Task: estimate the DFT-r2SCAN result for Y5AlTe4 (C2/m).
Answer: B0 58 GPa